rhombohedral SrCaPtAl (112̄0) surface (space group #160), 10.8 Å thin film by r2SCAN meta-GGA → theoretical band gap 0.00 eV
Sc₃As₂S, (101̄0) surface slab, approx. thickness: 10 Å, orientation: {211} (parent cubic basis), substitution: Bi for outermost Sc by DFT-LDA (remark: doubtful) → work function φ 4.37 eV
monoclinic Ni₃Te₂Se₄ (110) surface (space group #12), 3.6 Å thin film by GGA-PBEsol → work function φ 4.75 eV
monoclinic Sc₂Ag₂SnS₆ (010) surface (space group #12), 5.6 Å thin film by r2SCAN meta-GGA → ionization potential (IP) 5.18 eV
rhombohedral Ag₂TcI₆ (space group #148) by r2SCAN+rVV10 → unit-cell parameter a 7.257 Å, lattice constant c 18.72 Å
monoclinic BaI₂O₆ (space group #15), substitutional nitrogen on the oxygen site (site 3 of 3), 1 out of 24 by HSE06 hybrid DFT → theoretical max. energy gap near EF 2.496 eV, theoretical E_gap (HOMO-LUMO) 2.496 eV, total spin moment ms of the cell 1 Bohr magnetons, maximum local spin moment 0.688 Bohr magnetons
tetragonal Rh₁₄CuAl (space group #123), neutral aluminum-on-rhodium antisite (site 4 of 5), relative to the pure elements, supercell of 32 atoms by HSE06 hybrid DFT (remark: doubtful: it includes the strain energy of another functional's geometry) → energy of formation -2.60 eV
tetragonal V₅RhPt₄ (110) surface (space group #123), 3.8 Å thin film by HSE12s → near-Fermi-level density of states (DOS, window half-width ≈ 0.2 eV) 0.808 states/eV per atom
tetragonal La₂Ir₄AlSn₃ (space group #115), neutral missing lanthanum atom, relative to the pure elements, supercell of 30 atoms by r2SCAN meta-GGA → energy of formation 4.43 eV
tetragonal Ti₃IrCo₂ (space group #123), neutral missing titanium atom (8-fold site), supercell size: 24 atoms by r2SCAN meta-GGA → near-Fermi-level density of states (DOS, window half-width ≈ 0.4 eV) 0.592 states/eV per atom, spin polarization ratio near the Fermi energy 44.53 %
Zr2Sn2S5Se3 (space group P3m1), As substituting for S (site 4 of 5), 1 in 20 by optB86b-vdW (remark: doubtful: it includes the strain energy of another functional's geometry) → substitutional energy 2.71 eV
triclinic Bi₃Sb₃Se₂Te₇ (space group #1), neutral missing bismuth atom (next to 1 Se and 5 Te), supercell size: 30 atoms by r2SCAN+rVV10 → theoretical max. energy gap near EF 0.359 eV, theoretical E_gap (HOMO-LUMO) 0.000 eV
cubic HfV (space group #221) by MS2 → near-Fermi-level density of states (DOS, window half-width ≈ 0.4 eV) 0.778 states/eV per atom, spin polarization ratio near the Fermi energy -38.44 %, maximum local spin moment 1.958 Bohr magnetons
rhombohedral IrPt₂Sn₄ (space group #166) by HSEsol → near-Fermi-level density of states (DOS, window half-width ≈ 0.2 eV) 0.284 states/eV per atom
monoclinic Nb₄Pd₃PtGe₄ (space group #6) by PET-OMat-S (machine-learned potential) → ΔHf -0.52 eV per atom
rhombohedral Cd₈SeTe₇ (space group #160), substitutional chlorine on the tellurium site (site 5 of 7), dopant: Cl, 14.3% by GGA-PBEsol (remark: doubtful) → total spin moment ms of the cell 0.107 Bohr magnetons, maximum local spin moment 0.029 Bohr magnetons
orthorhombic HfZr₂Ru₃Ge₂Si (space group #38) by HISS → theoretical band gap 0.00 eV
tetragonal Fe₅GaAl₄ (space group #123) by GGA-PBEsol (remark: without LO-TO splitting) → highest Γ-point phonon frequency 354 cm^-1
ScRuGa (space group P-62m), neutral Ga vacancy (next to 3 Ru and 6 Sc), 27-atom cell by DFT-LDA → near-Fermi-level density of states (DOS, window half-width ≈ 0.4 eV) 0.579 states/eV per atom
La4Pd2Ag5 (space group P2/m), (100) surface, 7.4 Å film by r2SCAN meta-GGA → work function φ 3.71 eV
trigonal BaLaPd₂Sb₂ (space group #164), substitutional lead on the antimony site, 1 out of 8 by GGA-PBEsol → near-Fermi-level density of states (DOS, window half-width ≈ 0.4 eV) 0.454 states/eV per atom
Sr3La3ScSe8 (space group R-3m) by AM05 → near-Fermi-level density of states (DOS, window half-width ≈ 0.4 eV) 0.378 states/eV per atom
monoclinic RhIr₂Te₆ (space group #12) by HISS → near-Fermi-level density of states (DOS, window half-width ≈ 0.2 eV) 0.165 states/eV per atom
trigonal Fe₉PtPd₂ (0001) surface (space group #164), 12.7 Å thin film by r2SCAN meta-GGA → net magnetization 2.26 μB/atom